First-principles data

- ZrNbAl4 (space group P6/mmm): vdW-DF-cx (remark: doubtful: the cell and its end members may not have kept one structure) mixing energy relative to NbAl₂ and ZrAl₂ in the P6/mmm structure 36.81 meV atom⁻¹